Simulation summary

Calculations on HfTi4MoSi4 (P4/m, No. 83) with DFT-r2SCAN yield a lattice constant a of 6.707 Å, a lattice constant c of 3.412 Å, a density of 6.255 g/cm³, a mean distance to the nearest neighbour of 2.507 Å, a shortest distance from Ti to its first shell of neighbours of 2.564 Å and a longest distance from Ti to its first shell of neighbours of 2.690 Å.
Calculations on Cu4In2SnSb (Pm, No. 6) with DFT-r2SCAN yield a lattice constant a of 5.224 Å, a lattice constant b of 4.122 Å, a lattice constant c of 6.690 Å, a density of 8.349 g/cm³, a mean distance to the nearest neighbour of 2.599 Å and a β of the conventional cell of 90.23 °.